Simulation summary

Crystal; Case; Functional; Remark; Initial-state Ga 1s binding-energy shift (relative to its element's mean in the defect-free film) [eV]; Initial-state Ga 1s binding-energy shift (relative to the same atom without the defect) [eV]
a-Ga-Zn-O (cation ratio Ga:Zn = 1:2); "Ga atom (bonded to 4 O; 3.35 Å from the defect) at an O vacancy holding one H (charge +1; as H on metal; the missing O was bonded to 1 Ga and 3 Zn; nearest metals Ga at 1.8 Å, Zn at 2.0 Å, Zn at 2.3 Å, Zn at 3.1 Å and Ga at 3.4 Å)"; r2SCAN meta-GGA; "not checked against measurements; a learned potential made the glass; includes a lasting rearrangement of the glass; without the cell's charged background, about 0.2 eV higher per unit of positive charge; with the core hole its sign may differ"; -0.05; 0.14
amorphous In-Ga-Zn oxide (In:Ga:Zn = 1:3:6); "Ga atom (bonded to 4 O; 2.17 Å from the defect) at an O vacancy (charge +2; the missing O was bonded to 1 Ga and 3 Zn; nearest metals Zn at 2.0 Å, Zn at 2.0 Å, Ga at 2.2 Å, Zn at 2.8 Å and Ga at 3.0 Å)"; r2SCAN meta-GGA; "not checked against measurements; a learned potential made the glass; includes a lasting rearrangement of the glass; without the cell's charged background, about 0.2 eV higher per unit of positive charge; with the core hole its sign may differ"; 0.41; 0.34
a-Ga-Zn-O (cation ratio Ga:Zn = 5:1); "Ga atom (bonded to 4 O; 2.39 Å from the defect) at interstitial H (charge -1; as H on metal; nearest metals Ga at 1.5 Å, Ga at 2.4 Å, Ga at 2.6 Å, Ga at 3.0 Å and Ga at 3.1 Å)"; r2SCAN meta-GGA; "not checked against measurements; a learned potential made the glass; usually not the lowest form at this charge; without the cell's charged background, about 0.2 eV higher per unit of positive charge; with the core hole its sign may differ"; -0.21; -0.24
a-In-Ga-O (cation ratio In:Ga = 1:2); "Ga atom (neighbours O at 1.78, 1.90 and 1.97 Å; H at 1.54 Å; nearest metal Ga at 2.94 Å; 1.54 Å from the defect) at an O vacancy with one H 4.3 Å away (charge +1; as H on metal; the missing O was bonded to 1 In and 2 Ga; the metals nearest to the vacant site are Ga at 1.9 Å, In at 2.0 Å, Ga at 2.3 Å, In at 2.9 Å and Ga at 3.5 Å)"; r2SCAN meta-GGA; "not checked against measurements; a learned potential made the glass; without the cell's charged background, about 0.2 eV higher per unit of positive charge; with the core hole its sign may differ"; 0.18; -0.02
a-Ga-Zn-O (cation ratio Ga:Zn = 1:5); "Ga atom (bonded to 5 O; to 4 O without the defect; 3.39 Å from the defect) at an O vacancy holding one H (charge +1; as H on metal; the missing O was bonded to 2 Ga and 1 Zn; nearest metals Ga at 1.7 Å, Zn at 2.0 Å, Ga at 2.9 Å, Zn at 3.1 Å and Ga at 3.4 Å)"; r2SCAN meta-GGA; "not checked against measurements; a learned potential made the glass; without the cell's charged background, about 0.2 eV higher per unit of positive charge; with the core hole its sign may differ"; 0.23; 0.20
a-Ga-Zn-O (cation ratio Ga:Zn = 1:1); "Ga atom (bonded to 5 O; to 6 O without the defect; 3.50 Å from the defect) at interstitial H (charge -1; as a hydroxyl; nearest metals Zn at 2.2 Å, Zn at 2.5 Å, Ga at 2.7 Å, Ga at 2.8 Å and Ga at 3.0 Å)"; r2SCAN meta-GGA; "not checked against measurements; a learned potential made the glass; metals trap two of the electrons; without the cell's charged background, about 0.2 eV higher per unit of positive charge; with the core hole its sign may differ"; 0.13; 0.09
amorphous InGaZnO_x (In/Ga/Zn molar ratio 2/3/1); "Ga atom (bonded to 6 O; to 5 O without the defect; 2.05 Å from the defect) at an O vacancy (charge +2; the missing O was bonded to 1 In, 2 Ga and 1 Zn; nearest metals In at 2.0 Å, Ga at 2.0 Å, Zn at 2.2 Å, Ga at 2.4 Å and Ga at 3.4 Å)"; r2SCAN meta-GGA; "not checked against measurements; a learned potential made the glass; includes a lasting rearrangement of the glass; without the cell's charged background, about 0.2 eV higher per unit of positive charge; with the core hole its sign may differ"; 0.02; -0.10
a-In-Ga-O (cation ratio In:Ga = 1:1); "Ga atom (with a share of the trapped electrons; neighbours O at 1.85, 1.89 and 1.96 Å; nearest metal In at 2.63 Å; 1.43 Å from the defect) at an O vacancy (charge 0; the missing O was bonded to 1 In and 2 Ga; nearest metals Ga at 1.4 Å, In at 1.9 Å, Ga at 2.2 Å, In at 3.6 Å and Ga at 3.7 Å)"; r2SCAN meta-GGA; "not checked against measurements; a learned potential made the glass; with the core hole its sign may differ"; 0.15; 0.23
amorphous InGaZnO_x (In/Ga/Zn molar ratio 3/1/1); "Ga atom (bonded to 4 O; 3.19 Å from the defect) at interstitial H (charge -1; as H on metal; nearest metals In at 1.8 Å, In at 2.0 Å, Ga at 3.2 Å, Zn at 3.3 Å and Ga at 3.5 Å)"; r2SCAN meta-GGA; "not checked against measurements; a learned potential made the glass; usually not the lowest form at this charge; without the cell's charged background, about 0.2 eV higher per unit of positive charge; with the core hole its sign may differ"; 0.28; 0.03
amorphous InGaZnO_x (In/Ga/Zn molar ratio 1/3/2); "Ga atom (bonded to 4 O; 3.13 Å from the defect) at interstitial H (charge +1; as a hydroxyl; nearest metals Zn at 2.3 Å, Ga at 2.3 Å, Zn at 2.8 Å, Ga at 2.9 Å and Ga at 3.0 Å)"; r2SCAN meta-GGA; "not checked against measurements; a learned potential made the glass; includes a lasting rearrangement of the glass; without the cell's charged background, about 0.2 eV higher per unit of positive charge; with the core hole its sign may differ"; 0.22; 0.15
amorphous InGaZnO_x (In/Ga/Zn molar ratio 2/1/3); "Ga atom (bonded to 4 O; 2.90 Å from the defect) at an O vacancy holding two H (charge +2; as one H on metal and a hydroxyl; the missing O was bonded to 3 In and 1 Zn; nearest metals In at 2.1 Å, In at 2.1 Å, Zn at 2.5 Å, In at 2.6 Å and Zn at 3.2 Å)"; r2SCAN meta-GGA; "not checked against measurements; a learned potential made the glass; without the cell's charged background, about 0.2 eV higher per unit of positive charge; with the core hole its sign may differ"; 0.24; 0.04
a-In-Ga-O (cation ratio In:Ga = 2:1); "Ga atom (with a share of the trapped electrons; neighbours O at 1.90, 2.00 and 2.06 Å; H at 1.79 Å; nearest metal In at 2.75 Å; 1.5 Å from the defect) at an O vacancy holding one H (charge -1; as H on metal; the missing O was bonded to 2 In and 1 Ga; nearest metals Ga at 1.5 Å, In at 2.0 Å, In at 2.6 Å, In at 3.2 Å and Ga at 3.2 Å)"; r2SCAN meta-GGA; "not checked against measurements; a learned potential made the glass; it may ionize in a larger cell; metals trap two of the electrons, and in HSE06 such forms are almost never as stable as charge +1; without the cell's charged background, about 0.2 eV higher per unit of positive charge; with the core hole its sign may differ"; 0.07; 0.10